{"formula": "monoclinic Hf3Ta4NbC8", "sg": "P2/m", "case": "phosphorus-on-carbon substitution (P_C) (next to 3 Hf, 1 Nb and 2 Ta), 1 in every 16 substituted", "xc": "PET-OMat-S (machine-learned potential)", "substitution energy [eV]": 1.58}
{"formula": "rhombohedral Ti3GaC", "sg": "R-3m", "case": "aluminum-on-gallium substitution (Al_Ga), 1 in every 7 substituted", "xc": "DFT-PBEsol", "substitution energy [eV]": 0.24}